DFT results

| crystal | system | method | remark | result |
|---|---|---|---|---|
| Mo interstitial defect inside an unsupported 2H-MoS2 monolayer with 4% in-plane biaxial tensile strain | - | DFT-HSE06 | such values missed their lab check | trap level Et − Ev (+1/0) 0.18 eV; trap depth Ec − Et (+1/0) 1.10 eV; (+1/0) transition level referenced to vacuum -5.97 eV |
| substitutional Hf on the Ti site in amorphous Ti42C17N41 | mean over sites | RPBE on r²SCAN geometries | not checked against measurements; a learned potential made the glass | substitutional energy with respect to bulk hafnium and bulk titanium 0.22 eV |
| surface step cyclo[CCH2CHCHCHCHCH2CH]* → cyclo[CCH2CHCHCHCHCHCH]* + H* on the Al-terminated θ-CuAl2(001) surface | - | r²SCAN+rVV10//rev-vdW-DF2 | not checked against measurements | reaction energy with each species adsorbed separately 0.30 eV |
| reactant complex of the gas-phase oxygen transfer Ru(C6H6) + N2O → RuO(C6H6) + N2 | triplet | ωB97M-V//ωB97X-D3(BJ) (ωB97X-V for some structures) | not checked against measurements | 298 K enthalpy referenced to the isolated reactants -73.4 kJ mol⁻¹ |
| Si(OH)3-H oxidation at the Si-H bond (oxidant: HO2⁻, solvent: water) | 3 further explicit waters, etchant at 1 mol/L, multistep oxidation | PBE0-D3(BJ)/SMD//B3LYP-D4 | this method missed its lab check; the change with temperature is unreliable | log10 k (Eyring, per bond, k in s⁻¹, 80 °C, 1 M etchant) 4.8 |
| otherwise H-covered 3C-SiC(001)-2×1 | band of the Si-H stretch of SiH bonded to two C and Si (one mode per cell) at the reacting site before the step C2H2(g) → C2H2* (at the two atoms of one dimer (bare Si and bare Si)), 1.5 nm² cell | DFT-PBEsol | - | harmonic wavenumber 2139 cm⁻¹ |
| amorphous-phase As2Se3 | reaction As-Se + H2O → As-OH + H-Se of one molecule with one As-Se bond, at one 2.52 Å bond picked for a low transition state, with the attacked As bonded to 3 Se, and the leaving Se to 2 As at an angle of 87° to the bond | r²SCAN+rVV10 | a learned potential made the glass; includes a lasting rearrangement of the glass | ΔZPE of the pre-reaction complex (vs. free molecule + bare glass) 0.06 eV; ZPE of the transition state minus that of the free gas and the empty glass -0.06 eV; ΔZPE of reaction (vs. free molecule + bare glass) -0.03 eV |
| a-SiO2 with an OH site density of 4.1 sites/nm² | reaction WF6 → WF5* + F* at a full inhibitor layer of acetic acid (bound by AcOH + OH* → C2H3O2* + H2O; 3.4 per nm²), less one molecule per cell,, 1.45 nm² cell, gas at 10 Pa | transition-state theory on optB88-vdW//r²SCAN+rVV10 | not checked against measurements; one patch of a glass that a learned potential made; the slab has a lower form; with estimated vibrations | log10 of the rate constant from the adsorbed state in s⁻¹ at 400 °C 0.9 |
| the aqueous conversion of [Bi(C3H4N2)(H2O)7]³⁺ (dodecahedral, singlet, ligand bound by 1 ring N, protonated at ring N) to [Bi(C3H4N2)(H2O)6]³⁺ (pentagonal bipyramidal, singlet, ligand bound by 1 ring N, protonated at ring N) | balanced by liquid water; ligand, in any protonation state: pyrazole | r²SCAN-D4/SMD//B3LYP-D4 with no outer waters | not checked against measurements | standard Gibbs energy difference (products − reactants) at 25 °C 14.3 kJ mol⁻¹ |
| bare Rh(111) | Si atom (in Cl2Si; bonded to 2 Cl, and to 3 Rh of the surface; one of 2 alike) of reacted Si2Cl6 (split into 2 × Cl2Si (on Rh) and 2 × Cl (on Rh)), coverage 1.01 per nm² | PBEsol ΔSCF on r²SCAN+rVV10 geometries | its lab check passed, but had no case like this; other products may be lower | Si 2p3/2 BE (vs. EF, one-point calibration to experiment) 100.58 eV |
| pristine (0001) facet of Ru | ordered monolayer of the thiol C11H25NS (R-SH → RS* + ½ H2, R = 11-aminoundecyl), 3.97 molecules per nm², 1 per cell | BEEF-vdW on rev-vdW-DF2 geometries | not checked against measurements | SAM formation energy per molecule vs the unfunctionalized surface and gas-phase precursor (negative if exothermic) -2.55 eV; work function of the unfunctionalized surface 5.23 eV |
| the reaction Mo(C6H6)* + O* → Mo(cyclo[CCHCHCHCHCH])* + OH* on Mo(321) | - | r²SCAN+rVV10//rev-vdW-DF2 | this method puts whole depositions too far uphill | reaction energy with each species adsorbed separately 0.40 eV |
| gas-phase electron-impact dissociative ionization e + AuCl(CO) → Au(CO)⁺ + Cl + 2e | - | ωB97M-V//ωB97X-D3(BJ) | not checked against measurements | thermochemical reaction threshold ΔE(0 K) 12.00 eV |
| substitutional O at the Co site 2.1 Å below the Al/Co-terminated CoAl(110) surface | O relaxes off the site | rev-vdW-DF2 | metastable, as the impurity lies over 1 eV lower away from the site | height of the oxygen atom over the uppermost atoms of the pristine surface -2.06 angstrom; deviation of the oxygen atom from the regular lattice position 1.13 angstrom; nearest-neighbor O–Co distance 1.94 angstrom; nearest-neighbor O–Al distance 1.97 angstrom; Bader charge of the oxygen atom -1.64 e; Δr_max (host atoms) 0.23 angstrom |
| organosilicate glass (SiCOH) with two methyl groups to three Si (modelled as Si27C18O45H54) | reaction Si-O + CH3OH → Si-OCH3 + H-O of one molecule with one Si-O bond, at one 1.62 Å bond picked as typical, with the attacked Si bonded to 4 O, and the leaving O to 2 Si at an angle of 139° to the bond, at the transition state | r²SCAN+rVV10 | the glass is a bond-switching model | net atomic charge on the attacked Si (Bader) 3.26 e; leaving O Bader charge -1.54 e; net atomic charge of the molecule's O from Bader analysis -1.32 e; AIM charge on the hydrogen atom being transferred 0.64 e |
| reaction between adsorbed Al(N(CH3)2)2 and adsorbed Ta(CH3)3Cl2 yielding Al(N(CH3)2)2Cl and Ta(CH3)3Cl adsorbates on aluminum-terminated Al3Ta(110) | - | rev-vdW-DF2 | this method missed its lab check; an adsorbed state has a lower form, perhaps behind a barrier; the program warned about an electronic state; a lower minimum lies just before the saddle; the top lies below the separated reactants or products | activation energy relative to the separately adsorbed reactants -0.59 eV |